DFT results

| Crystal | System | Functional | Remark | Longitudinal acoustic velocity along c (open circuit) [km/s] |
|---|---|---|---|---|
| wurtzite ZnO alloyed with Be at 25% of the cation sites | fully relaxed Zn<sub>36</sub>Be<sub>12</sub>O<sub>48</sub> supercell, one special quasi-random structure | r²SCAN | not checked against measurements | 6.93 |
| wurtzite-phase Al<sub>0.75</sub>Sc<sub>0.25</sub>N in which phosphorus occupies 8.33% of the anion positions | fully relaxed Al<sub>36</sub>Sc<sub>12</sub>P<sub>4</sub>N<sub>44</sub> supercell, one special quasi-random structure | r2SCAN+rVV10 | - | 9.32 |
| Sr-Ti co-doped wurtzite GaN with 12.5% Sr and 12.5% Ti on the cation sites | fully relaxed Ga<sub>36</sub>Sr<sub>6</sub>Ti<sub>6</sub>N<sub>48</sub> supercell, one special quasi-random structure | r²SCAN | not checked against measurements | 7.09 |
| wurtzite ZnO alloyed with Ca at 41.7% of the cation sites | fully relaxed Zn<sub>28</sub>Ca<sub>20</sub>O<sub>48</sub> supercell, one special quasi-random structure | r2SCAN+rVV10 | not checked against measurements | 5.76 |
| wurtzite AlN with In on 16.7% of the cation sites | stress-free, one quasi-random Al40In8N48 cell | LDA | - | 9.46 |
| wurtzite GaN alloyed with Gd at 8.33% of the cation sites | (0001) film, biaxial strain ε = -2%, one quasi-random cation arrangement in a Ga<sub>44</sub>Gd<sub>4</sub>N<sub>48</sub> cell | PBEsol | not checked against measurements | 7.37 |
| wurtzite Al<sub>0.75</sub>Sc<sub>0.25</sub>N with silicon substituted on 6.25% of cation sites and a compensating cation-vacancy concentration of 2.08% of cation sites | (0001) film, biaxial strain ε = 0%, one quasi-random cation arrangement in an Al<sub>32</sub>Sc<sub>12</sub>Si<sub>3</sub>N<sub>48</sub> cell | PBEsol | not checked against measurements | 8.89 |
| Ca-Hf co-doped wurtzite GaN with 8.33% Ca and 8.33% Hf on the cation sites | (0001) film, biaxial strain ε = -2%, one quasi-random cation arrangement in a Ga<sub>40</sub>Ca<sub>4</sub>Hf<sub>4</sub>N<sub>48</sub> cell | PBEsol | not checked against measurements | 7.14 |
| wurtzite AlN with germanium substituted on 12.5% of cation sites and a compensating cation-vacancy concentration of 4.17% of cation sites | fully relaxed Al<sub>40</sub>Ge<sub>6</sub>N<sub>48</sub> supercell, one special quasi-random structure | HSE06 | - | 10.22 |
| Mg-Zr co-doped wurtzite GaN with 8.33% Mg and 8.33% Zr on the cation sites | (0001) film, biaxial strain ε = -2%, one quasi-random cation arrangement in a Ga<sub>40</sub>Mg<sub>4</sub>Zr<sub>4</sub>N<sub>48</sub> cell | r²SCAN | not checked against measurements | 7.86 |
| wurtzite Al0.75Sc0.25N with Ga on 25% of the cation sites | stress-free, one quasi-random Al24Sc12Ga12N48 cell | HSE06 | - | 8.57 |
| wurtzite GaN with Y on 16.7% of the cation sites | (0001) film at +3% biaxial strain, one quasi-random Ga40Y8N48 cell | r²SCAN | not checked against measurements | 6.94 |
| wurtzite AlN alloyed with La at 33.3% of the cation sites | fully relaxed Al<sub>32</sub>La<sub>16</sub>N<sub>48</sub> supercell, one special quasi-random structure | PBEsol | - | 6.93 |
| wurtzite Al<sub>0.67</sub>Sc<sub>0.33</sub>N alloyed with In at 8.33% of the cation sites | fully relaxed Al<sub>28</sub>Sc<sub>16</sub>In<sub>4</sub>N<sub>48</sub> supercell, one special quasi-random structure | r²SCAN | - | 8.28 |
| wurtzite Al<sub>0.67</sub>Sc<sub>0.33</sub>N alloyed with Ga at 16.7% of the cation sites | (0001) film, biaxial strain ε = 0%, one quasi-random cation arrangement in an Al<sub>24</sub>Sc<sub>16</sub>Ga<sub>8</sub>N<sub>48</sub> cell | r²SCAN | not checked against measurements | 8.29 |
| wurtzite Al<sub>0.75</sub>Sc<sub>0.25</sub>N alloyed with In at 8.33% of the cation sites | fully relaxed Al<sub>32</sub>Sc<sub>12</sub>In<sub>4</sub>N<sub>48</sub> supercell, one special quasi-random structure | r²SCAN | - | 8.77 |